Within rev-vdW-DF2, CH₃NHCH₂(ads) → CH₃NHCH(ads) + H(ads) on the Cu(111) surface is found to have a C-H bond length in the transition state (breaking bond) of 1.58 Å, an imaginary frequency of the transition state (magnitude, rigid slab) of 888 cm⁻¹, a Bader charge on the adsorbate in the transition state (net) of -0.20 e and an E_ZPE(TS) − E_ZPE(IS) of -0.18 eV. Within rev-vdW-DF2, the reaction Co(CH3CH(CH2)CH3)Cl* → Co(CH3C(CH2)CH3)Cl* + H* on Al/Co-terminated CoAl(110) (remark: this method puts whole depositions too far uphill; the program warned about an electronic state) is found to have an energy of reaction with all species adsorbed separately of -0.77 eV. Within HSE06 (relaxed in HSE06), oxygen vacancy in 1:4:1 amorphous In-Ga-Zn oxide (In:Ga:Zn cation ratio) (mean over samples, Fermi level at the conduction band minimum, against ½O2) (remark: a learned potential made the glass; not checked against measurements) is found to have a ΔEf(min) + ΔEm(long-range) for charge state +2 of 4.40 eV. the aqueous cleavage of the Si-N bond of Si(OH)3-NHSi(OH)3 (a cluster model of silicon nitride) by water (3 further explicit waters, in pure water, an alternative to the lowest path found, associative path) was studied in r2SCAN-D4/SMD//B3LYP-D4 (remark: this method missed its lab check; ωB97M-V's Si-N barriers are far below those from measured etch rates), where its free energy of activation ΔG_act (25 °C, max. rise from reactants or any prior minimum) equals 55.9 kJ mol⁻¹. Within harmonic transition-state theory on optB88-vdW//rev-vdW-DF2, the reaction Me-amd* → CH3NC(CH3)NCH2* + H* on Ru(10-15) (Me-amd: N,N'-dimethylacetamidinate) (remark: the same calculation in rev-vdW-DF2 missed its lab check on barriers) is found to have a log10(kf/s⁻¹) at 200 °C of 6.3, a log10(kf/s⁻¹) at 300 °C of 7.5, a log10(kf/s⁻¹) at 400 °C of 8.3 and a 300 °C reverse rate constant per site at unit coverages, log10(k/s⁻¹) of 5.5. one He atom on free-standing monolayer 1H-WSe2 with two Se vacancies, one in each face and as close as they can be (at the transition state for passing through) was studied in HSE06-D3(BJ) on r2SCAN+rVV10 geometries (remark: bonds of the sheet break open), where its computed band gap at Γ for a periodic sheet of 79 atoms equals 0.91 eV. Acetic acid adsorbed on clean Mo(110) surface (1.12 nm² cell) was studied in r2SCAN+rVV10 (remark: the adsorbed molecule has a nearly broken bond), where its shortest carbon–molybdenum distance, from the molecule to the surface equals 2.16 Å, its shortest oxygen–molybdenum distance, from the molecule to the surface equals 2.13 Å, its largest C-O bond stretch on adsorption equals 20 % and its Bader net charge of the adsorbate equals -1.01 e. An O atom (bonded to 3 In and 1 Zn; 3.81 Å from the defect) at interstitial H (charge +1; as a hydroxyl; nearest metals Zn at 2.4 Å, In at 2.6 Å, In at 2.7 Å, Ga at 2.9 Å and In at 3.4 Å) in low-density amorphous structure of InGaZnO₄ at 5.53 grams per cubic centimetre was studied in r2SCAN (remark: not checked against measurements; a learned potential made the glass; includes a lasting rearrangement of the glass; without the cell's charged background, about 0.2 eV higher per unit of positive charge; with the core hole its sign may differ), where its initial-state contribution to the O 1s binding energy shift from the average over O atoms in the defect-free film equals 0.41 eV and its O 1s binding energy shift in the initial-state approximation, relative to the same atom without the defect equals 0.17 eV. Within rev-vdW-DF2//r2SCAN+rVV10, the reaction Hf* + 4 F* + 2 HCOOH(g) → Hf vacancy + HfF2(HCOO)2(g) + 2 HF(g) at a top Hf atom (originally bonded to 5 F and 1 O) on amorphous HfO₂ with 6.7 F/nm² (1.19 nm² cell) (remark: r2SCAN+rVV10 missed its lab check on which materials etch; one patch of a glass that a learned potential made; the surface is metastable, as it has a lower form) is found to have an overall reaction energy per atom removed of 3.85 eV. a Ga dangling bond (backed by three N) near the interface of SiO2 on the polar faces of GaN (0.6 Å into the GaN from interface 1, the Ga face, (0001), of GaN against SiO2) was studied in TASK (remark: one site in one model; one charge is only metastable; the same calculation in HSE06 failed its lab check on Si and SiC), where its Et − Ev (0/-1), GaN equals 3.29 eV. V_N near the Si₃N₄/Al₀.₂₅Ga₀.₇₅N interface on the polar faces of Al₀.₂₅Ga₀.₇₅N (1.4 Å into the Al0.25Ga0.75N from interface 1, the metal face, (0001), of Al0.25Ga0.75N against Si3N4, total charge +2, reaction: H in the N vacancy → the vacancy + H on a nearby anion) was studied in HSE06 + transition-state theory with a kT/h prefactor (remark: one path at one site in one model; the products have a lower arrangement; not checked against measurements), where its log10(k_reverse [s⁻¹]) at 125 °C, incl. ZPE equals -0.5 and its log10(k_reverse [s⁻¹]) at 400 °C, incl. ZPE equals 5.2. The reaction [C6H4N3]* + HfCp(NMe2)3 → NMe2* + [C6H4N3]Hf(C5H5)(NMe2)2 (HfCp(NMe2)3 = (cyclopentadienyl)tris(dimethylamido)hafnium) at a full inhibitor layer of benzotriazole (bound by benzotriazole + NH2* → C6H4N3* + NH3; 3.4 per nm²) on amorphous Si₃N₄ with surface densities of 4.3 NH₂ and 4.3 NH per nm² (1.16 nm² cell) was studied in r2SCAN+rVV10 (remark: not checked against measurements; from a constrained structure, not a true saddle; its edge-sharing tetrahedra may be unusually reactive; one patch of a glass that a learned potential made; the slab has a lower form), where its TS energy relative to separated reactants equals 4.29 eV and its surface reaction barrier starting from the adsorbed state equals 5.04 eV. Within ωB97M-V/SMD//B3LYP-D4, the first transition state in the aqueous cleavage of the Si-Si bond of Si(BH3⁻)(SiH3)(OH)-SiH3 (a cluster model of silicon with boron) by OH⁻ (3 further explicit waters, etchant at 1 mol/L, associative path; at this point: Si-O forms) (remark: continuum solvation is poor at so high a charge) is found to have a Si(central)–Si(leaving) Wiberg index of 0.79, a partial charge on the central Si from IAO population analysis of 0.79 e, a net atomic charge of the leaving Si from IAO population analysis of 0.17 e and a Wiberg index for the partially formed Si-O bond of 0.25. Within r2SCAN+rVV10, monoclinic (P21/c) Hf0.5Zr0.5O2 with Sr on 3.12% of the cation sites and compensating vacancies on 1.56% of the O sites (stress-free, one quasi-random Zr16Hf15SrO63 cell) (remark: not checked against measurements) is found to have a direction-averaged optical permittivity of 4.69. Within LDA, polar orthorhombic (Pca21) HfO2 with Si on 3.12% of the cation sites and Ti on 3.12% of the cation sites (stress-free, one quasi-random Hf30SiTiO64 cell, single domain, axis 1 the long one and 3 along the polarization as counted from fluorite) (remark: not checked against measurements) is found to have a stiffness matrix element C44 of 86 GPa, a stiffness matrix element C55 of 82 GPa and a stiffness matrix element C66 of 124 GPa. Within r2SCAN, wurtzite-type AlN ((0001) film at -2% biaxial strain) (remark: the same calculation in r2SCAN+rVV10 missed its lab check) is found to have an εxx^∞ (x ⊥ c) of 4.13 and an out-of-plane optical dielectric constant (parallel to c) of 4.37. An O atom (bonded to 3 Hf at 1.99 to 2.12 Å; 3.0 Å from the defect's centre; 4.3 Å into the monoclinic HfO2(001) from the electrode's outer plane) at Al on Hf's site (2.8 Å into the monoclinic HfO2(001) from the electrode's outer plane) in a stack of m-HfO₂(001) between two Ti₃AlC(001) contacts was studied in PBEsol ΔSCF on r2SCAN geometries (remark: atoms' shifts narrowly missed their lab check; one small model of the interface; the stack's own moments are left out; the shift's zero is unsure by a few tenths of an eV), where its O 1s CLS vs. the average BE 3–5.5 Å from the metal in defect-free m-HfO₂(001) equals -0.43 eV, its O 1s ΔBE, initial-state part (ref. mean line 3–5.5 Å from the metal in defect-free m-HfO₂(001)) equals -0.50 eV and its final-state (screening) component of the O 1s binding-energy shift with respect to the mean peak position 3–5.5 Å from the metal in monoclinic HfO₂(001) without the defect equals 0.07 eV. Within transition-state theory on optB88-vdW//r2SCAN+rVV10, the reaction [C2H5O]* + Hf(NMe2)4 → NMe2* + [C2H5O]Hf(NMe2)3 (Hf(NMe2)4 = tetrakis(dimethylamido)hafnium) at a full inhibitor layer of ethanol (bound by EtOH + OH* → C2H5O* + H2O; 4.7 per nm²) on amorphous Ta2O5 with 4.7 OH per nm² (1.27 nm² cell, gas at 10 Pa) (remark: not checked against measurements; from a constrained structure, not a true saddle; in the adsorbed product the ligand only bridges to the surface; one patch of a glass that a learned potential made; the products lie above the transition state; the slab has a lower form; with estimated vibrations) is found to have a log₁₀ of the net reaction rate per surface site (s⁻¹) at 150 °C, side reactions ignored of -2.8, a log₁₀ of the net reaction rate per surface site (s⁻¹) at 250 °C, side reactions ignored of -3.6 and a log₁₀ of the net reaction rate per surface site (s⁻¹) at 350 °C, side reactions ignored of -4.1. Within LAK on r2SCAN geometries, an O atom (neighbours Zn at 2.08 Å (which has 4 O), In at 2.11 Å (6 O), In at 2.16 Å (5 O), Zn at 2.38 Å (5 O); 2.33 Å from the defect) at interstitial H (charge 0; as H on metal; nearest metals Zn at 1.7 Å, In at 2.5 Å, In at 2.7 Å, Zn at 2.9 Å and In at 3.1 Å) in a-In–Ga–Zn–O with cation ratio In:Ga:Zn = 4:1:1 (remark: a learned potential made the glass; the structure isn't a minimum in HSE06; this form is never the stable one in HSE06) is found to have a l = 0 component of the spin population in the atom's PAW augmentation sphere of 0.006 electrons and a np↑ − np↓ within the atomic PAW sphere of 0.154 electrons. The zinc interstitial in β-SiC (in the growth that favours it most, with chemical potentials relative to the elements of 0 eV for Zn) was studied in r2SCAN with HSE06 band edges (remark: a lower state may be missing; not checked against measurements), where its E_f(q = +2, EF = E_VBM) equals 3.15 eV and its midgap formation energy equals 5.38 eV. Within B2GP-PLYP-D3(BJ)//ωB97X-D3(BJ), the formation of the Ir(CO)₃⁺/F⁻ ion pair in electron collisions with free IrF(CO)₃ molecules (remark: not checked against measurements) is found to have a thermochemical threshold Eth(0 K) of 9.03 eV. A surface Al atom (bonded to 3 O, and to F of the adsorbate; 0.3 Å above the adsorbate-free surface's top heavy atom) beside intact adsorbed XeF2 on bare α-Al2O3(0001) (coverage 0.73 per nm²) was studied in HSE06 ΔSCF on r2SCAN+rVV10 geometries (remark: its lab check passed, but had no case like this; at best metastable, as a reacted form is lower), where its Al 2p3/2 chemical shift referenced to the substrate's own Al 2p3/2 line equals -0.09 eV. Within RPBE//rev-vdW-DF2, CH₂NH₂* dissociation into CH₂* and NH₂* on Ir(111) is found to have an Ea from the adsorbed reactant of 1.86 eV. Within transition-state theory on rev-vdW-DF2//r2SCAN+rVV10, the reaction C2H3O2* + NH3 → AcOH + NH2* at a full inhibitor layer of acetic acid (bound by AcOH + OH* → C2H3O2* + H2O; 3.4 per nm²) on non-crystalline SiO₂ with 4.1 surface OH groups per square nanometer (1.45 nm² cell, gas at 10 Pa) (remark: r2SCAN+rVV10 missed its lab check on layers' densities and losses; a higher saddle may lie on the way; one patch of a glass that a learned potential made; the loss may only thin the layer; the slab has a lower form) is found to have a log₁₀ of the net reaction rate per surface site (s⁻¹) at 150 °C, side reactions ignored of -3.5, a log₁₀ of the net reaction rate per surface site (s⁻¹) at 250 °C, side reactions ignored of -2.9, a log₁₀ of the net reaction rate per surface site (s⁻¹) at 350 °C, side reactions ignored of -2.4 and a log₁₀ of the net reaction rate per surface site (s⁻¹) at 450 °C, side reactions ignored of -2.1. bare NiAl(110) following nitrogen adsorption, 17.3 × 10¹⁴ cm⁻² N added (0.92 nm² cell) was studied in RPBE//r2SCAN+rVV10 (remark: a rebuilt layer, which a real surface needn't reach; r2SCAN+rVV10 missed its lab check on level shifts), where its work function (WF) equals 4.56 eV and its shift in work function (ΔΦ) caused by the surface modification equals -0.06 eV. Within harmonic transition-state theory on rev-vdW-DF2, Pt(CH₂CHCH₂)(a) → Pt(a) + CH₂CHCH₂(a) on the Si-terminated PtSi(011) slab (bulk axes b < a < c) (remark: this method missed its lab check on barriers) is found to have a log10(kf/s⁻¹) at 200 °C of 7.4, a log10(kf/s⁻¹) at 300 °C of 8.3, a log10(kf/s⁻¹) at 400 °C of 8.8 and a 300 °C reverse rate constant per site at unit coverages, log10(k/s⁻¹) of 11.8. Strontium at a substitutional site in Ge was studied in r2SCAN, where its Bader charge of the Sr atom in charge state 0 equals 1.32 e, its Bader charge of the Sr atom in charge state -1 equals 1.32 e and its Bader charge of the Sr atom in charge state -2 equals 1.32 e. wurtzite AlN with Ca on 8.33% of the cation sites and Si on 8.33% of the cation sites ((0001) film at -1% biaxial strain, one quasi-random Al40Ca4Si4N48 cell, single domain) was studied in LDA (remark: the same calculation in r2SCAN+rVV10 missed its lab check), where its piezoelectric charge constant d33,f of a clamped film, perpendicular to the film plane equals 4.22 pm/V. Within dielectric-dependent range-separated hybrid r2SCAN, Sb substituting for W in free-standing monolayer 2H-WS₂ is found to have a most positive stable charge state of 1 e and a most negative stable charge state of -1 e. One nitrogen atom captured by a single vacancy in Co [P6₃/mmc] (ferromagnetic) was studied in PBEsol on rescaled RPBE geometries (remark: not checked against measurements), where its log10 of the vacancy concentration per host atom required to trap 50% of the N at 100 °C equals -8.2, its log10 of the vacancy concentration per host atom required to trap 50% of the N at 400 °C equals -4.9 and its log10 of the vacancy concentration per host atom required to trap 50% of the N at 800 °C equals -3.4. Within DD-RSH-CAM, the aluminum interstitial in 2H-MoS₂ (remark: a lower state may be missing; this method missed its lab check on levels) is found to have a ZPL of the conduction-band-to-defect transition (initial charge state +2) of 1.07 eV, a Franck-Condon shift dFC for capture of an electron by a center of charge +2 of 0.03 eV, a PL peak position for radiative electron capture by the +2 charge state of 1.05 eV and a FWHM at room temperature of the luminescence from electron capture by a centre of charge +2 of 0.09 eV. Within binary-encounter-Bethe (BEB) theory on Hartree-Fock orbitals with an ωB97M-V threshold, gaseous CFCl3 (name: trichlorofluoromethane) (remark: not checked against measurements) is found to have an electron impact energy at maximum σ_ion of 81 eV.